Crystal, Space group, System, Method, Remark, Result
Li2CdIn, F-43m, -, DFT (PBEsol), -, C44 44.55 GPa; isotropic Poisson ratio (VRH) 0.259
PdNb2Se6, C2/m, biaxially strained by -1.5% in the (100) plane, DFT-LDA, -, average DOS within approximately ±0.2 eV of the Fermi level 0.216 states/eV per atom
Sc2CuAgO4, C2/m, -, DFT (PBEsol), -, effective mass of electrons 0.66 m_e
C12H14Ru, P212121, P = 1.5 GPa, HSE06+D3(BJ), -, lowest optical-branch frequency at the BZ center (negative for an imaginary mode) 38.09 cm-1
In7Ge5, Pmm2, -, PET-MAD-S 1.6 (machine-learned potential), -, enthalpy of formation 0.24 eV atom⁻¹
InPd6Te, P4/mmm, -1% [110] uniaxial strain, r2SCAN+SOC, -, volume 16.3 Å^3/atom
BaPbMo2O8, I-4, -, r2SCAN meta-GGA, -, volume 15.8 Å^3/atom
Li7Ag2, P-31m, -, DFT-LDA, -, volume 15.9 Å^3/atom
Co2RhNi2Al5, P4mm, -, mBEEF, doubtful, volume 11.8 Å^3/atom
KSbSeTe, R3m, -, r2SCAN meta-GGA, -, volume 32.5 Å^3/atom
high-pressure clinoenstatite (magnesium metasilicate), C2/c, shear strain of +3.6% between the [001] and [010] directions, DFT (PBEsol), -, strain energy 3.783 meV atom⁻¹; τ 3.320 GPa
SrAg4Sb4, I4/m, -, r2SCAN meta-GGA, -, average DOS within approximately ±0.2 eV of the Fermi level 0.251 states/eV per atom
lanthanum yttriate (LaYO3), R-3, +1.5% biaxial (11-20) strain at constant perpendicular cell length, PET-MAD-S 1.6 (machine-learned potential), -, strain energy 5.682 meV atom⁻¹; mean in-plane normal stress in the tension-positive convention 3.656 GPa
MoNi4, R-3m, -, EAM (force field), -, C11 211.0 GPa; C12 99.99 GPa; C13 72.37 GPa; C33 262.2 GPa; C44 26.24 GPa
LaCoAs, I41md, in the unit cell of LaPtAs, r2SCAN meta-GGA, -, mean NN distance 2.709 Å; mean Co-site bond distance (CN = 3) 2.490 Å
PbGeSi4N8, I-4, -, r2SCAN meta-GGA, -, bulk modulus B 226 GPa